First-principles data

Q: What does DFT-r2SCAN give for Mg₂La₂Ag₃AuIn₂ (space group C2)?
A: The calculated density is 7.501 g cm⁻³, the average nearest-neighbor distance ⟨d_NN⟩ is 2.875 angstrom, the cell length a is 6.098 angstrom, the lattice parameter b is 12.74 angstrom, the length of lattice vector c is 6.138 angstrom and the conventional unit-cell parameter β is 92.37 degrees.

Task: estimate the DFT-r2SCAN result for AuIn (space group P4/nmm) (remark: doubtful).
Answer: calculated density 11.82 g cm⁻³

Task: estimate the DFT-r2SCAN result for ZrTiPd₂Cu₂Al₂ (space group P4̄m2).
Answer: calculated density 7.361 g cm⁻³, average nearest-neighbor distance ⟨d_NN⟩ 2.660 angstrom, cell length a 4.369 angstrom, length of lattice vector c 6.298 angstrom and average Zr-site bond length (14 nearest neighbors) 2.908 angstrom

Q: What does DFT-r2SCAN give for Ca₂ScSe₃ (space group Immm)?
A: The calculated density is 4.210 g cm⁻³, the average nearest-neighbor distance ⟨d_NN⟩ is 2.834 angstrom, the cell length a is 4.043 angstrom, the lattice parameter b is 5.763 angstrom, the length of lattice vector c is 12.26 angstrom and the average Sc-site bond length (6 nearest neighbors) is 2.817 angstrom.

Q: What does DFT-r2SCAN give for InZn₂Sn (space group Fm3̄m)?
A: The calculated density is 7.171 g cm⁻³, the average nearest-neighbor distance ⟨d_NN⟩ is 3.015 angstrom, the cell length a is 6.962 angstrom and the average Zn-site bond length (8 nearest neighbors) is 3.015 angstrom.

Task: estimate the DFT-r2SCAN result for cubic AlSb (-1.5% biaxial strain parallel to (110)).
Answer: calculated density 4.279 g cm⁻³, average nearest-neighbor distance ⟨d_NN⟩ 2.648 angstrom, shortest center-to-vertex distance in the Sb coordination polyhedron 2.648 angstrom, maximum distance from Sb to its first-shell neighbors 2.665 angstrom and relative change in the (110) interplanar spacing 0.962 %
Experimentally, unstrained AlSb (cubic, F-43m) has a density of 4.26 g/cm³ (298 K).

Q: What does DFT-r2SCAN give for LiIrBiAsO₆ (space group R3)?
A: The calculated density is 7.828 g cm⁻³, the average nearest-neighbor distance ⟨d_NN⟩ is 1.919 angstrom, the cell length a is 5.173 angstrom, the length of lattice vector c is 15.90 angstrom, the mean Bi–neighbor distance (6 nearest neighbors) is 2.452 angstrom and the mean As–neighbor distance (6 nearest neighbors) is 1.872 angstrom.

Task: estimate the DFT-r2SCAN result for La₂Rh₄CoNiB₂ (space group I4/mmm).
Answer: calculated density 9.284 g cm⁻³, average nearest-neighbor distance ⟨d_NN⟩ 2.256 angstrom, cell length a 6.027 angstrom, length of lattice vector c 8.162 angstrom and average Co-site bond length (2 nearest neighbors) 2.029 angstrom

Q: What does DFT-PBEsol give for Ag₂Te (space group P6₃/mmc)?
A: The calculated density is 8.793 g cm⁻³, the average nearest-neighbor distance ⟨d_NN⟩ is 2.906 angstrom, the cell length a is 5.033 angstrom, the length of lattice vector c is 5.912 angstrom and the average Ag-site bond length (6 nearest neighbors) is 2.906 angstrom.
Measurements on Ag2Te (hessite, P21/c) find a density of 8.4 g/cm³ (calculated from X-ray cell).

Task: estimate the DFT-r2SCAN result for SrPb₂Br₅Cl (space group Cm).
Answer: calculated density 4.947 g cm⁻³, average nearest-neighbor distance ⟨d_NN⟩ 2.990 angstrom, cell length a 17.65 angstrom, lattice parameter b 4.586 angstrom, length of lattice vector c 7.780 angstrom and conventional unit-cell parameter β 92.94 degrees

Task: estimate the DFT-r2SCAN result for CuAlTe₂ (space group R3m).
Answer: calculated density 5.211 g cm⁻³, average nearest-neighbor distance ⟨d_NN⟩ 2.570 angstrom, cell length a 4.283 angstrom, length of lattice vector c 20.80 angstrom and average Al-site bond length (4 nearest neighbors) 2.681 angstrom
As measured, CuAlTe2 (chalcopyrite, I-42d) has a density of 5.5 g/cm³.

Q: What does DFT-PBEsol give for TaHf₄VC₃ (space group P3m1)?
A: The calculated density is 12.40 g cm⁻³, the average nearest-neighbor distance ⟨d_NN⟩ is 2.195 angstrom, the cell length a is 3.156 angstrom, the length of lattice vector c is 15.23 angstrom and the average Hf-site bond length (3 nearest neighbors) is 2.251 angstrom.

Q: What does DFT-PBEsol give for Nb₅W (space group C2/m) (remark: doubtful)?
A: The calculated density is 10.47 g cm⁻³.

Task: estimate the DFT-r2SCAN result for GaAlAsBi (space group P3m1).
Answer: calculated density 5.829 g cm⁻³, average nearest-neighbor distance ⟨d_NN⟩ 2.540 angstrom, cell length a 4.227 angstrom, length of lattice vector c 7.008 angstrom and average Bi-site bond length (4 nearest neighbors) 2.685 angstrom

Task: estimate the DFT-r2SCAN result for BaCu₃Si (space group R3m).
Answer: calculated density 6.072 g cm⁻³, average nearest-neighbor distance ⟨d_NN⟩ 2.536 angstrom, cell length a 6.331 angstrom, length of lattice vector c 8.416 angstrom and average Cu-site bond length (4 nearest neighbors) 2.446 angstrom

Task: estimate the DFT-PBEsol result for HfVN₂ (space group P6̄).
Answer: calculated density 10.62 g cm⁻³, average nearest-neighbor distance ⟨d_NN⟩ 2.129 angstrom, cell length a 5.027 angstrom, length of lattice vector c 5.520 angstrom and average Hf-site bond length (6 nearest neighbors) 2.218 angstrom